Calculated properties

- surface reaction Ti(CH3)Cl3* → Ti(CH3)Cl2* + Cl* on the silicon-terminated (111) face of C54-phase TiSi2 at an initial N(CH3)2 coverage of 3.7 per nm², 1.36 nm² cell: rev-vdW-DF2 (remark: the barrier may be far too high, as the path may not begin at the reactant's lowest pose; the saddle has no imaginary mode on a rigid slab; the surface itself rearranges; the layer rearranges into a higher form than its reference, and a lower one may exist) Ti-Cl distance in the transition state (breaking bond) 3.49 Å, net Bader charge on the adsorbate in the transition state -0.73 e, zero-point correction to the forward barrier 0.02 eV